DFT results

Crystal, Symmetry, System, Method, Remark, Result, experiment
Co3Pd, Pmmm, -, PBEsol, -, lattice constant a 2.579 Å; lattice constant b 3.496 Å; lattice constant c 5.188 Å; density 10.06 g/cm³; mean distance to the nearest neighbour 2.429 Å; shortest distance between two atoms 2.335 Å, -
As₂Te₃, C2/m, "nanosheet, number of layers: 1", PBE+D3(BJ), -, calculated smallest direct gap 0.880 eV, bulk As2Te3 (C2/m): band gap 1.0 eV (298 K)
HfNF, F-43m, "Y replacing Hf, 1 out of 16", PBEsol, -, calculated widest gap near the Fermi level 3.751 eV; calculated gap between filled and empty levels 0.000 eV, -
BiSb₃S₃Te₃, Cm, -, SevenNet-0+D3(BJ) (machine-learned potential), -, volume 27.9 Å³ per atom, -
ordered Sc₀.₅In₀.₅N, C2/m, "(100) surface, t_film = 20.4 Å", LDA, -, surface energy 1.17 J/m², -
alpha-Si₃N₄, -, "Ga replacing Si (site 1 of 2), 1 out of 12", PW91, doubtful, net spin moment of the cell 0.497 μB; largest spin moment on one atom 0.053 μB, -
In₃Al₂GaN₆, Cm, "(010) surface, t_film = 14.9 Å", r2SCAN, -, ionization energy 5.24 eV, -
TiN, -, "(001) surface, t_film = 8.4 Å", WC, doubtful: it includes the strain energy of another functional's geometry, surface energy 1.55 J/m², -
Hf2TiVO8, P1, "neutral O vacancy (next to 2 Hf and 1 V), 36-atom cell", r2SCAN+D3(BJ), -, net spin moment of the cell 3 μB; largest spin moment on one atom 1.092 μB, -
Mg2SO, P4/mmm, -, PBEsol, -, highest zone-centre vibration of the computed cell 483.2 cm⁻¹, -
C15 TaCr₂, -, -, PBE, -, lattice constant a 6.929 Å, "a = 6.961 Å (MgCu2 type (C15), low-temperature form, X-ray diffraction)"
ThGaSi, I-4m2, -, PBEsol, -, volume 20.8 Å³ per atom, -
CrNb₂CN₂, Immm, "(001) surface, t_film = 9.2 Å", PBEsol, -, magnetic moment 0.41 μB per atom, -
LiSbSe₂, -, "nanosheet, at an in-plane biaxial strain of +1%", PBEsol, -, lattice constant a 4.018 Å; height between the outermost atoms 8.635 Å, -
TaSi₂, I4/mmm, "(001) surface, t_film = 12.2 Å", PBEsol, -, work function 4.20 eV, TaSi2 (P6222): work function 4.71 eV (298 K)
Bi5SbTe9, Cm, -, PBE+D3(BJ), -, mean spacing of the layers 10.09 Å, -